a single gas-phase pair of neutral Re and Ir atoms (lowest-energy electronic solution found, vs. two non-interacting atoms) was studied in scalar-relativistic Hartree-Fock (remark: not checked against measurements), where its interaction energy (1 Å apart) equals 296.7 eV.
a single gas-phase pair of neutral La and Re atoms (lowest-energy electronic solution found, vs. two non-interacting atoms) was studied in scalar-relativistic Hartree-Fock (remark: not checked against measurements; lacks spin-orbit coupling, which matters here), where its interaction energy (1.1 Å apart) equals 205.7 eV, its interaction energy (1.2 Å apart) equals 130.0 eV, its interaction energy (1.3 Å apart) equals 82.48 eV, its interaction energy (1.4 Å apart) equals 52.43 eV, its interaction energy (1.5 Å apart) equals 33.33 eV and its interaction energy (1.6 Å apart) equals 21.25 eV.